Simulation summary

We ran DFT (r2SCAN) on Cr3RuRh4 (space group I4/mmm) and found that its ω_p is 4.61 eV, its square root of the mean-square Fermi velocity is 3.82 ×10⁵ m/s, its bulk resistivity × electron mean free path is 9.58 ×10⁻¹⁶ Ω m², its minimum plasma frequency is 3.57 eV, its maximum plasma frequency is 5.04 eV and its ρ_0λ along the best axis is 7.88 ×10⁻¹⁶ Ω m².
We ran DFT (r2SCAN) on CsMo6Se7 (space group R-3) and found that its ω_p is 0.88 eV, its square root of the mean-square Fermi velocity is 1.28 ×10⁵ m/s, its bulk resistivity × electron mean free path is 96.8 ×10⁻¹⁶ Ω m², its minimum plasma frequency is 0.38 eV, its maximum plasma frequency is 1.05 eV and its ρ_0λ along the best axis is 71.4 ×10⁻¹⁶ Ω m².
When Y4IrTeSe2 (space group P2/m) is calculated with r²SCAN+rVV10, the compression modulus is 69 GPa.
When NiPdCu4 (space group P4/mmm) is calculated with DFT (r2SCAN), the elastic constant C11 is 195 GPa, the elastic constant C12 is 161 GPa, the elastic constant C13 is 175 GPa, the elastic constant C33 is 180 GPa, the elastic constant C44 is 117 GPa and the elastic constant C66 is 112 GPa.
We ran r²SCAN+rVV10 on C12H8Cl2MnN4 (space group P2_1/c) and found that its hull distance is 274 meV atom⁻¹, its atomisation energy per atom is 5.15 eV per atom and its volumetric mass density is 1.79 g/cm³.
We ran DFT (r2SCAN) on Ti9In3C2 (space group P-3m1) and found that its Bader partial charge averaged over Ti sites is 1.04 e, its Bader partial charge averaged over In sites is -1.57 e and its Bader partial charge averaged over C sites is -2.31 e.
We ran DFT (r2SCAN) on MnPaO5 (space group C2/c) and found that its ω_p is 1.37 eV, its square root of the mean-square Fermi velocity is 1.31 ×10⁵ m/s, its bulk resistivity × electron mean free path is 38.1 ×10⁻¹⁶ Ω m², its minimum plasma frequency is 0.86 eV, its maximum plasma frequency is 1.71 eV and its ρ_0λ along the best axis is 28.3 ×10⁻¹⁶ Ω m².
When Sr5In2Ge (space group I4/mcm) is calculated with DFT (r2SCAN), the ω_p is 1.77 eV, the square root of the mean-square Fermi velocity is 2.50 ×10⁵ m/s, the bulk resistivity × electron mean free path is 42.6 ×10⁻¹⁶ Ω m², the minimum plasma frequency is 1.07 eV, the maximum plasma frequency is 2.03 eV and the ρ_0λ along the best axis is 32.6 ×10⁻¹⁶ Ω m².